r²SCAN run on wurtzite AlN with In on 33.3% of the cation sites, (0001) film at -1% biaxial strain, one quasi-random Al32In16N48 cell, uniform polarization reversal through the layered hexagonal structure (remark: not checked against measurements) finished: energy barrier to polarisation reversal, ΔE_b = 583.1 meV per formula unit, ΔE(reversed − initial), same dopant site occupancy = -0.2 meV per formula unit, ½ΔP on switching, c-axis component = 129.8 μC/cm2
r2SCAN+rVV10 run on cerium-doped Hf0.5Zr0.5O2 in the polar Pca2_1 phase, Ce on 6.25% of cation sites, (111)-oriented film at -2% epitaxial strain, biaxial, one Hf15Zr15Ce2O64 special quasirandom structure, uniform switching through the Pbcm phase, oxygen ions passing through the cation planes (remark: not checked against measurements) finished: energy barrier to polarisation reversal, ΔE_b = 129.7 meV per formula unit, ΔE(reversed − initial), same dopant site occupancy = 5.8 meV per formula unit, ½ΔP on switching, c-axis component = 66.4 μC/cm2, out-of-plane spontaneous polarization = 39.6 μC/cm2
HSE06 on r2SCAN+rVV10 geometries run on ZrO2:Fe (Pca2₁, 6.25% cation-site substitution, 1.56% of O sites vacant for charge balance), σ = 0, Zr30Fe2O63 SQS (one configuration), homogeneous P reversal through P4_2/nmc (remark: not checked against measurements) finished: energy barrier to polarisation reversal, ΔE_b = 31.5 meV per formula unit
DFT-LDA run on wurtzite AlN with Ga on 16.7% of the cation sites, stress-free, one quasi-random Al40Ga8N48 cell, lowest unconstrained path found for polarization reversal in 48 formula units (remark: not checked against measurements) finished: energy barrier to polarisation reversal, ΔE_b = 98.6 meV per formula unit
r2SCAN+rVV10 run on polar orthorhombic (Pca21) Hf0.5Zr0.5O2 with Ga on 6.25% of the cation sites and compensating vacancies on 1.56% of the O sites, (111) film at +1% biaxial strain, one quasi-random Hf15Zr15Ga2O63 cell, lowest unconstrained path found for polarization reversal in 32 formula units (remark: not checked against measurements) finished: energy barrier to polarisation reversal, ΔE_b = 30.7 meV per formula unit
r2SCAN+rVV10 run on Zn-Zr co-doped wurtzite GaN with 8.33% Zn and 8.33% Zr on the cation sites, zero stress, one Ga40Zn4Zr4N48 SQS supercell, coherent switching path through the planar layered-hexagonal structure (remark: not checked against measurements) finished: energy barrier to polarisation reversal, ΔE_b = 362.2 meV per formula unit, ΔE(reversed − initial), same dopant site occupancy = 0.3 meV per formula unit, ½ΔP on switching, c-axis component = 126.6 μC/cm2
r²SCAN run on polar orthorhombic (Pca21) Hf0.5Zr0.5O2 with Mg on 3.12% of the cation sites and compensating vacancies on 1.56% of the O sites, (111) film at -2% biaxial strain, one quasi-random Zr16Hf15MgO63 cell, uniform polarization reversal with oxygen crossing the cation planes, through Pbcm (remark: not checked against measurements) finished: energy barrier to polarisation reversal, ΔE_b = 142.5 meV per formula unit, ΔE(reversed − initial), same dopant site occupancy = 1.9 meV per formula unit, ½ΔP on switching, c-axis component = 66.1 μC/cm2
r2SCAN+rVV10 run on wurtzite Al0.83Sc0.17N with In on 2.08% of the cation sites, stress-free, one quasi-random Al39Sc8InN48 cell, lowest unconstrained path found for polarization reversal in 48 formula units (remark: not checked against measurements) finished: energy barrier to polarisation reversal, ΔE_b = 81.0 meV per formula unit
r²SCAN run on wurtzite Ga0.75Sc0.25N alloyed with In at 16.7% of the cation sites, zero stress, single Ga28Sc12In8N48 SQS, lowest-energy unconstrained switching path found, 48 f.u. reversed (remark: not checked against measurements) finished: energy barrier to polarisation reversal, ΔE_b = 86.9 meV per formula unit
DFT-LDA run on wurtzite Al0.67Sc0.33N alloyed with Ga at 8.33% of the cation sites, (0001)-oriented film at -3% epitaxial strain, biaxial, one Al28Sc16Ga4N48 special quasirandom structure, uniform switching through the hexagonal layered (h-BN-type) phase (remark: not checked against measurements) finished: energy barrier to polarisation reversal, ΔE_b = 436.5 meV per formula unit, ΔE(reversed − initial), same dopant site occupancy = 1.2 meV per formula unit
GGA-PBEsol run on polar orthorhombic (Pca21) ZrO2 with Ga on 3.12% of the cation sites and Ta on 3.12% of the cation sites, stress-free, one quasi-random Zr30GaTaO64 cell, lowest unconstrained path found for polarization reversal in 32 formula units (remark: not checked against measurements) finished: energy barrier to polarisation reversal, ΔE_b = 22.4 meV per formula unit
RPA@r2SCAN on r2SCAN+rVV10 geometries run on polar orthorhombic (Pca21) ZrO2, (001) film, biaxial strain ε = 0%, uniform switching, spacer layer becoming polar and polar layer becoming spacer (remark: not checked against measurements) finished: energy barrier to polarisation reversal, ΔE_b = 48.1 meV per formula unit
DFT-LDA run on wurtzite AlN alloyed with Gd at 8.33% of the cation sites, zero stress, single Al44Gd4N48 SQS, lowest-energy unconstrained switching path found, 48 f.u. reversed (remark: not checked against measurements) finished: energy barrier to polarisation reversal, ΔE_b = 73.5 meV per formula unit
r²SCAN run on wurtzite Al0.75Sc0.25N alloyed with La at 12.5% of the cation sites, zero stress, one Al30Sc12La6N48 SQS supercell, coherent switching path through the planar layered-hexagonal structure (remark: not checked against measurements) finished: energy barrier to polarisation reversal, ΔE_b = 176.2 meV per formula unit, ΔE(reversed − initial), same dopant site occupancy = 16.5 meV per formula unit, ½ΔP on switching, c-axis component = 107.0 μC/cm2
DFT-LDA run on wurtzite Al0.67Sc0.33N alloyed with In at 4.17% of the cation sites, zero stress, one Al30Sc16In2N48 SQS supercell, coherent switching path through the planar layered-hexagonal structure (remark: not checked against measurements) finished: energy barrier to polarisation reversal, ΔE_b = 59.2 meV per formula unit, ΔE(reversed − initial), same dopant site occupancy = 3.4 meV per formula unit, ½ΔP on switching, c-axis component = 109.3 μC/cm2
DFT-LDA run on ZrO2:Mg (Pca2₁, 3.12% cation-site substitution, 1.56% of O sites vacant for charge balance), (001) film with ε_xx = ε_yy = +2% in the film plane, one Zr31MgO63 SQS supercell, homogeneous reversal, former spacer layers carrying the polarization afterwards and former polar layers acting as spacers (remark: not checked against measurements) finished: energy barrier to polarisation reversal, ΔE_b = 24.5 meV per formula unit, ΔE(reversed − initial), same dopant site occupancy = 14.7 meV per formula unit, ½ΔP on switching, c-axis component = 46.3 μC/cm2
r2SCAN+rVV10 run on ZrO2:Ca (Pca2₁, 3.12% cation-site substitution, 1.56% of O sites vacant for charge balance), (001) film, +2% biaxial strain, Zr31CaO63 SQS cell, homogeneous polarization switching via the tetragonal phase (remark: not checked against measurements; the tetragonal structure is no minimum here, so the path may pass by others) finished: energy barrier to polarisation reversal, ΔE_b = 31.0 meV per formula unit, ΔE(reversed − initial), same dopant site occupancy = 10.3 meV per formula unit, ½ΔP on switching, c-axis component = 41.3 μC/cm2
HSE06 on r2SCAN+rVV10 geometries run on ZrO2:Sr (Pca2₁, 3.12% cation-site substitution, 1.56% of O sites vacant for charge balance), (001) film, -2% biaxial strain, one Zr31SrO63 SQS, lowest-barrier unconstrained switching path found, 32 f.u. (remark: not checked against measurements; the path passes a structure below both polar states) finished: energy barrier to polarisation reversal, ΔE_b = 28.9 meV per formula unit
r²SCAN run on polar o-HfO2 co-doped on the cation sublattice with Al (6.25%) and Ta (6.25%), no applied stress, Hf28Al2Ta2O64 quasirandom supercell (one configuration), homogeneous reversal via polar-spacer layer interchange (remark: not checked against measurements) finished: energy barrier to polarisation reversal, ΔE_b = 27.2 meV per formula unit, ΔE(reversed − initial), same dopant site occupancy = 9.4 meV per formula unit, ½ΔP on switching, c-axis component = 46.0 μC/cm2
r2SCAN+rVV10 run on wurtzite GaN alloyed with Sc at 50% of the cation sites, (0001) film, +2% biaxial strain, one Ga24Sc24N48 SQS, lowest-barrier unconstrained switching path found, 48 f.u. (remark: not checked against measurements) finished: energy barrier to polarisation reversal, ΔE_b = 43.5 meV per formula unit
HSE06 on r2SCAN+rVV10 geometries run on polar orthorhombic (Pca21) Hf0.5Zr0.5O2 with Mn on 6.25% of the cation sites and compensating vacancies on 3.12% of the O sites, stress-free, one quasi-random Hf15Zr15Mn2O62 cell, uniform polarization reversal with the polar and spacer layers swapping roles (remark: not checked against measurements) finished: energy barrier to polarisation reversal, ΔE_b = 56.4 meV per formula unit
r2SCAN+rVV10 run on wurtzite AlN with Ca on 12.5% of the cation sites and Zr on 12.5% of the cation sites, stress-free, one quasi-random Al36Ca6Zr6N48 cell, uniform polarization reversal through the layered hexagonal structure (remark: not checked against measurements) finished: energy barrier to polarisation reversal, ΔE_b = 169.9 meV per formula unit, ΔE(reversed − initial), same dopant site occupancy = -10.0 meV per formula unit, ½ΔP on switching, c-axis component = 115.2 μC/cm2
GGA-PBEsol run on ZrO2:Ba (Pca2₁, 3.12% cation-site substitution, 1.56% of O sites vacant for charge balance), (111)-oriented film at -1% epitaxial strain, biaxial, one Zr31BaO63 special quasirandom structure, uniform switching through the Pbcm phase, oxygen ions passing through the cation planes (remark: not checked against measurements) finished: energy barrier to polarisation reversal, ΔE_b = 123.2 meV per formula unit, ΔE(reversed − initial), same dopant site occupancy = -2.3 meV per formula unit, ½ΔP on switching, c-axis component = 62.2 μC/cm2
r2SCAN+rVV10 run on HfO2:Dy (Pca2₁, 6.25% cation-site substitution, 1.56% of O sites vacant for charge balance), cell relaxed to zero stress, single Hf30Dy2O63 SQS, all units switched together through Pbcm, oxygen penetrating the cation planes (remark: not checked against measurements) finished: energy barrier to polarisation reversal, ΔE_b = 162.5 meV per formula unit, ΔE(reversed − initial), same dopant site occupancy = 3.3 meV per formula unit, ½ΔP on switching, c-axis component = 67.1 μC/cm2
DFT-LDA run on polar orthorhombic (Pca21) ZrO2 with Gd on 6.25% of the cation sites and compensating vacancies on 1.56% of the O sites, (001) film at +3% biaxial strain, one quasi-random Zr30Gd2O63 cell, lowest unconstrained path found for polarization reversal in 32 formula units (remark: not checked against measurements; the path passes a structure below both polar states) finished: energy barrier to polarisation reversal, ΔE_b = 8.6 meV per formula unit
r²SCAN run on wurtzite GaN alloyed with La at 16.7% of the cation sites, (0001)-oriented film at 0% epitaxial strain, biaxial, one Ga40La8N48 special quasirandom structure, uniform switching through the hexagonal layered (h-BN-type) phase (remark: not checked against measurements) finished: energy barrier to polarisation reversal, ΔE_b = 434.6 meV per formula unit, ΔE(reversed − initial), same dopant site occupancy = 9.5 meV per formula unit, ½ΔP on switching, c-axis component = 119.6 μC/cm2
HSE06 on r2SCAN+rVV10 geometries run on wurtzite ZnO with Mg on 4.17% of the cation sites, stress-free, one quasi-random Zn46Mg2O48 cell, uniform polarization reversal through the layered hexagonal structure (remark: not checked against measurements) finished: energy barrier to polarisation reversal, ΔE_b = 123.7 meV per formula unit
r²SCAN run on Hf0.5Zr0.5O2:Gd (Pca2₁, 6.25% cation-site substitution, 1.56% of O sites vacant for charge balance), zero stress, single Hf15Zr15Gd2O63 SQS, lowest-energy unconstrained switching path found, 32 f.u. reversed (remark: not checked against measurements) finished: energy barrier to polarisation reversal, ΔE_b = 41.5 meV per formula unit
r2SCAN+rVV10 run on polar o-ZrO2 co-doped on the cation sublattice with Gd (6.25%) and Nb (6.25%), no applied stress, Zr28Gd2Nb2O64 quasirandom supercell (one configuration), homogeneous reversal via polar-spacer layer interchange (remark: not checked against measurements) finished: energy barrier to polarisation reversal, ΔE_b = 31.4 meV per formula unit, ΔE(reversed − initial), same dopant site occupancy = -2.0 meV per formula unit, ½ΔP on switching, c-axis component = 53.3 μC/cm2
GGA-PBEsol run on silicon-doped HfO2 in the polar Pca2_1 phase, Si on 6.25% of cation sites, (111) film with ε_xx = ε_yy = -2% in the film plane, one Hf30Si2O64 SQS supercell, homogeneous reversal, former spacer layers carrying the polarization afterwards and former polar layers acting as spacers (remark: not checked against measurements; another path to the same state is lower) finished: energy barrier to polarisation reversal, ΔE_b = 28.7 meV per formula unit
r²SCAN run on titanium-doped ZrO2 in the polar Pca2_1 phase, Ti on 6.25% of cation sites, (001)-oriented film at -1% epitaxial strain, biaxial, one Zr30Ti2O64 special quasirandom structure, uniform switching through the Pbcm phase, oxygen ions passing through the cation planes (remark: not checked against measurements) finished: energy barrier to polarisation reversal, ΔE_b = 125.4 meV per formula unit, ΔE(reversed − initial), same dopant site occupancy = 0.1 meV per formula unit, ½ΔP on switching, c-axis component = 68.0 μC/cm2
HSE06 on r2SCAN+rVV10 geometries run on wurtzite AlN alloyed with Sc at 16.7% of the cation sites, (0001)-oriented film at +1% epitaxial strain, biaxial, one Al40Sc8N48 special quasirandom structure, uniform switching through the hexagonal layered (h-BN-type) phase (remark: not checked against measurements) finished: energy barrier to polarisation reversal, ΔE_b = 257.3 meV per formula unit